Calculated properties

Calculations on ordered Ge0.5Sn0.5O2 [P-3m1] (at 2 GPa) with DFT-PBE yield an effective mass of electrons of 0.28 m_0.
With DFT-PBEsol, we obtain for tantalum pentoxide [Cmmm] (-1% biaxial strain in the (100) plane) (remark: doubtful) an effective mass of electrons of 0.40 m_0.
With PBE+D3, we obtain for Sr2CdP2 [Ibam] (on the lattice of Sr2ZnP2) an effective mass of electrons of 0.49 m_0.
Calculations on Ti3SrBa2O9 [Cmmm] with DFT-PBE yield an effective mass of electrons of 0.57 m_0.
Calculations on Sn3GeSi2N8 [Pm] with DFT-PBEsol yield an effective mass of electrons of 0.25 m_0.
With WC, we obtain for Al2GaP3 [P3m1] (on the lattice of GaAl2As3) an effective mass of electrons of 0.10 m_0.
With DFT-PBEsol, we obtain for Ti2ZrPb3O9 [Pmm2] (+2% biaxial strain in the (001) plane, other dimensions held) (remark: doubtful) an effective mass of electrons of 1.14 m_0.
Calculations on Ga3In2As3P2 [R3m] with MS2 yield an effective mass of electrons of 0.07 m_0.
Calculations on ordered Zr0.25Ti0.75O2 [Immm] (+1% biaxial strain in the (001) plane) with DFT-PBE (remark: doubtful) yield an effective mass of electrons of 1.00 m_0.
With DFT-r2SCAN, we obtain for Al4GaP4As [R3m] an effective mass of electrons of 0.33 m_0.
Calculations on Al3In3P2As4 [Cm] (+0.8% biaxial strain in the (010) plane) with DFT-PBEsol yield an effective mass of electrons of 0.07 m_0.
With DFT-PBE, we obtain for NaHNb2O6 [R3] (remark: doubtful) an effective mass of electrons of 1.10 m_0.
Calculations on PbGeSiN4 [I212121] with TASK yield an effective mass of electrons of 0.21 m_0.
With DFT-PBE, we obtain for AlSc3O6 [R3] (remark: doubtful) an effective mass of electrons of 2.62 m_0.
Calculations on TiGe3O8 [Immm] (on the lattice of SiGe3O8) with DFT (LDA) (remark: doubtful) yield an effective mass of electrons of 1.21 m_0.
With PBE+D3, we obtain for MgZnO2 [P3m1] (+1.5% uniaxial strain along [0001]) an effective mass of electrons of 0.27 m_0.
Calculations on Ge2N2O [Cmc21] (-3.6% biaxial strain in the (100) plane, other dimensions held) with DFT (LDA) yield an effective mass of electrons of 0.33 m_0.
Calculations on ordered Hf0.75Ti0.25S2 [P2/m] with DFT-r2SCAN (remark: doubtful) yield an effective mass of electrons of 0.66 m_0.
Calculations on ZnBaPF [P4/nmm] with PBE+D3 yield an effective mass of electrons of 0.24 m_0.
Calculations on Al3Ga3NAs5 [Pmm2] (+0.8% biaxial strain in the (001) plane) with optB88-vdW yield an effective mass of electrons of 0.19 m_0.
Calculations on ordered Ge0.4Si0.6O2 [C2] with PBEsol+D3 yield an effective mass of electrons of 0.92 m_0.
With optB86b-vdW, we obtain for SbBN2 [P-3m1] (remark: doubtful) an effective mass of electrons of 0.58 m_0.
Calculations on In2Ga3Sc3N8 [Pm] with DFT-r2SCAN yield an effective mass of electrons of 0.23 m_0.
Calculations on defect chalcopyrite mercury gallium selenide [I-4] (+0.75% uniaxial strain along [001]) with MS2 yield an effective mass of electrons of 0.13 m_0.
With DFT-PBE, we obtain for Ga5AlP5As [Cm] (at 1 GPa) (remark: doubtful) an effective mass of electrons of 0.24 m_0.
With vdW-DF, we obtain for Mg2AsBr [R3m] (remark: doubtful: the gap is so narrow that the bands may be inverted) an effective mass of electrons of 0.15 m_0.
Calculations on ScYSi2O7 [C2] with DFT-PBEsol yield an effective mass of electrons of 1.94 m_0.
Calculations on Ga2BAl3N6 [P31m] (+1% biaxial strain in the (0001) plane) with DFT (LDA) yield an effective mass of electrons of 0.30 m_0.
With DFT-PBEsol, we obtain for BaSr2Ti3O9 [P-3m1] (+0.75% biaxial strain in the (0001) plane) (remark: doubtful: the result may have an error that comes from the set-up or the analysis) an effective mass of electrons of 0.57 m_0.
With GFN1-xTB (tight binding), we obtain for brookite titanium dioxide (-0.8% biaxial strain in the (010) plane) (remark: doubtful) an effective mass of electrons of 2.76 m_0. Measurements on unstrained TiO2 (anatase, I41/amd) find an electron mass of 1 m_e (single crystal).
With DFT-PBE, we obtain for a 2D form of tin diselenide (+3% biaxial strain in its plane) an effective mass of electrons of 0.36 m_0.
With GLLB-SC, we obtain for GeSiN2O [Cc] an effective mass of electrons of 0.44 m_0.